Calculated properties

Formula	Space group	Theory	Result
Ba2Sn	Pnma	r²SCAN	net magnetic moment 0.00 μB per atom
BeCs2O2	P2_1/c	HSE06	theoretical band gap 4.41 eV